When AuTaF₆ (space group P4₂/mcm) is calculated with r²SCAN (remark: doubtful), the hole mass (harmonic mean over directions) is 2.427 m_e.